Computed values

According to HSE06 ΔSCF on r2SCAN+rVV10 geometries, a C atom (in C12H15HfO; bonded to 3 H and C; one of 2 alike) of the adsorbed product of the step O-Hf(MeCp)2(OMe)* + H2O → O-Hf(MeCp)2(OH)* + MeOH (earlier: Hf(MeCp)2Me(OMe) binds at O-H and loses Me as CH4) on α-cristobalite SiO2(101) with 4.9 single silanols per nm² (coverage 0.61 per nm²) (remark: not checked against measurements; the product may have lower forms) has a core-level C 1s binding-energy shift (relative to C bonded to 3 H and C in gaseous Hf(MeCp)2Me(OMe)) of 0.25 eV.